DFT results

5-atom Ni cluster on the bare TiC(100) surface, energetically preferred flat adsorption geometry by r2SCAN+rVV10 (remark: the program warned about an electronic state) → shortest Ni-Ni bond length in the cluster 2.29 Å, minimum distance to surface C atoms 1.80 Å, total Bader charge of the cluster 0.01 e, sum of the Hirshfeld spin moments of the cluster atoms 2.8 μB, adhesion energy from a single-point free-cluster reference at the supported geometry (positive if bound) 10.92 eV
5-atom Ni cluster on the β-Si3N4(10-10) surface terminated by 4.5 NH2 and 4.5 NH per nm², energetically preferred flat adsorption geometry by r2SCAN+rVV10 (remark: the flat form isn't level) → shortest Ni-Ni bond length in the cluster 2.22 Å, minimum distance to surface N atoms 1.96 Å, total Bader charge of the cluster -0.09 e, sum of the Hirshfeld spin moments of the cluster atoms 4.2 μB, adhesion energy from a single-point free-cluster reference at the supported geometry (positive if bound) 3.86 eV